Simulation summary

compound & case & theory & remark & result \\
\hline
InAlP2 (P-4m2) with Te on 3.12% of the P sites (6.8×10²⁰ cm⁻³) & ordered alloy, periodic array of neutral dopants, at the undoped r2SCAN lattice, no spin-orbit coupling & r²SCAN & the same calculation in HSE06 missed its lab check; the sampled k-points may miss some valleys & Fermi energy measured from the top of the valence band 2.156 eV; m*_opt (electrons) 0.430 m₀; bare plasma energy 1.48 eV \\
P-site-doped GaP (F-43m) with 3.9×10²⁰ Se atoms per cm³ (1.56% of that sublattice) & neutral dopants in a periodic supercell, undoped r2SCAN lattice parameters, without SOC & r²SCAN & the same calculation in HSE06 missed its lab check; the sampled k-points may miss some valleys & Fermi energy measured from the top of the valence band 1.975 eV; m*_opt (electrons) 0.394 m₀; bare plasma energy 1.16 eV \\
H-substituted Zn2SnO4 (P4122) (1.56% O-site substitution, [H] = 7.7×10²⁰ cm⁻³) & periodic array of neutral dopants, site beside 3 Zn and 1 Sn, at the undoped r2SCAN lattice, site symmetry 1, no SOC & TASK on r2SCAN geometries & the same calculation in HSE06 missed its lab check; the Fermi level is uncertain & Fermi energy measured from the top of the valence band 3.716 eV; optical band gap widening 0.816 eV \\
β-Ga2O3 (C2/m) with Ta on 8.33% of the Ga sites (3.2×10²¹ cm⁻³) & periodic array of neutral dopants, site beside 6 O, at the undoped r2SCAN lattice, site symmetry m, no spin-orbit coupling & HSE06 on r2SCAN geometries & this method missed its lab check; dopant states pin the Fermi level, so the carrier count is an estimate & Fermi energy measured from the top of the valence band 5.770 eV; optical band gap widening 1.637 eV; m*_opt (electrons) 0.502 m₀; bare plasma energy 2.36 eV \\
BP (space group F-43m) doped with Sn to 1.3×10²¹ cm⁻³ (3.12% substitution of B) & neutral dopants in a periodic supercell, undoped r2SCAN lattice parameters, without SOC & r²SCAN & the same calculation in HSE06 missed its lab check & Fermi energy measured from the top of the valence band 1.545 eV; m*_opt (electrons) 0.417 m₀; bare plasma energy 2.10 eV \\
rhombohedral (R3m) InGaZnO4 in which 4% of the Ga is replaced by Ge ([Ge] = 4.9×10²⁰ cm⁻³) & crystal with separate Ga and Zn layers, neutral dopants in a periodic supercell, undoped r2SCAN lattice parameters, without SOC & r²SCAN & the same calculation in HSE06 missed its lab check & Fermi energy measured from the top of the valence band 2.497 eV; optical band gap widening 0.755 eV; m*_opt (electrons) 0.352 m₀; bare plasma energy 1.39 eV \\
In-site-doped InSb (F-43m) with 4.5×10²⁰ Si atoms per cm³ (3.12% of that sublattice) & periodically arranged neutral impurities, cell dimensions from r2SCAN+rVV10 for the undoped crystal, no spin-orbit interaction & LAK on r2SCAN geometries & the same calculation in HSE06 missed its lab check; the Fermi level is uncertain; the sampled k-points may miss some valleys & Fermi energy measured from the top of the valence band 1.156 eV; optical band gap widening 0.886 eV \\
In2O3 (Ia-3) doped with chlorine to 4.8×10²⁰ cm⁻³ (1.04% of the oxygen sites) & neutral dopants in a periodic supercell, undoped r2SCAN lattice parameters, without SOC & r²SCAN & the same calculation in HSE06 missed its lab check & Fermi energy measured from the top of the valence band 2.495 eV; optical band gap widening 0.857 eV; m*_opt (electrons) 0.330 m₀; bare plasma energy 1.41 eV \\
AlAs (space group F-43m) doped with S to 1.4×10²¹ cm⁻³ (6.25% substitution of As) & neutral dopants in a periodic supercell, undoped r2SCAN lattice parameters, without SOC & r²SCAN & the same calculation in HSE06 missed its lab check & Fermi energy measured from the top of the valence band 2.326 eV; m*_opt (electrons) 0.438 m₀; bare plasma energy 2.07 eV \\
diamond (Fd-3m) with As on 0.781% of the C sites (1.4×10²¹ cm⁻³) & periodic array of neutral dopants, at the undoped r2SCAN lattice, no spin-orbit coupling & r²SCAN & the same calculation in HSE06 missed its lab check & Fermi energy measured from the top of the valence band 4.473 eV; m*_opt (electrons) 0.415 m₀; bare plasma energy 2.14 eV \\
MgZnO2 (Pmc21) with Al on 12.5% of the Zn sites (2.6×10²¹ cm⁻³) & ordered alloy, periodic array of neutral dopants, at the undoped r2SCAN lattice, no spin-orbit coupling & TASK on r2SCAN geometries & the same calculation in HSE06 missed its lab check & Fermi energy measured from the top of the valence band 5.149 eV; optical band gap widening 1.397 eV; m*_opt (electrons) 0.603 m₀; bare plasma energy 2.46 eV \\
α-Ga2O3 (R-3c) with Sn on 6.25% of the Ga sites (2.6×10²¹ cm⁻³) & periodic array of neutral dopants, at the undoped r2SCAN lattice, no spin-orbit coupling & r²SCAN & the same calculation in HSE06 missed its lab check & Fermi energy measured from the top of the valence band 5.088 eV; m*_opt (electrons) 0.554 m₀; bare plasma energy 2.54 eV \\
Ga-site-doped GaAs (F-43m) with 3.4×10²⁰ Hf atoms per cm³ (1.56% of that sublattice) & neutral dopants in a periodic supercell, undoped r2SCAN lattice parameters, without SOC & r²SCAN & the same calculation in HSE06 missed its lab check; the sampled k-points may miss some valleys; dopant states pin the Fermi level, so the carrier count is an estimate & Fermi energy measured from the top of the valence band 1.313 eV; optical band gap widening 0.412 eV \\
rutile GeO2 (P42/mnm) with W/(W+Ge) = 4.17% (1.5×10²¹ cm⁻³) & neutral dopant superlattice, lattice fixed at the undoped r2SCAN value, D_2h site, without SOC & r²SCAN & the same calculation in HSE06 missed its lab check; another form is close in energy, and other methods may prefer it; the band is ill-defined, so it's taken as rigid; dopant states pin the Fermi level, so the carrier count is an estimate & Fermi energy measured from the top of the valence band 2.858 eV; optical band gap widening 0.426 eV \\
wurtzite CdSe (P63mc) with Br on 2.78% of the Se sites (4.9×10²⁰ cm⁻³) & periodic array of neutral dopants, at the undoped r2SCAN+rVV10 lattice, no spin-orbit coupling & LAK on r2SCAN geometries & the same calculation in HSE06 missed its lab check & Fermi energy measured from the top of the valence band 2.451 eV; optical band gap widening 1.125 eV; m*_opt (electrons) 0.341 m₀; bare plasma energy 1.41 eV \\
BAs (space group F-43m) doped with Ge to 2.3×10²¹ cm⁻³ (6.25% substitution of B) & neutral dopants in a periodic supercell, undoped r2SCAN lattice parameters, without SOC & HSE06 on r2SCAN geometries & this method missed its lab check; the Fermi level is uncertain & Fermi energy measured from the top of the valence band 2.073 eV \\